compound & space group & system & theory & result \\
\hline
Cu2STe & P-4m2 & under biaxial strain of +1.6% in the (100) plane & DFT-LDA & V/N 20 A^3/atom \\
Al6TaV & P4/mmm & - & r²SCAN & density ρ 5.426 g cm⁻³; average nearest-neighbour interatomic distance 2.682 Å; lattice parameter a 3.793 Å; unit cell dimension c 8.374 Å; average distance from the V site to its 12 nearest neighbors 2.754 Å \\